Computed values

NbSn2Se2Te4 (space group P3m1)
functional: PBEsol
density of states within about 0.2 eV of the Fermi level: 0.746 states/eV per atom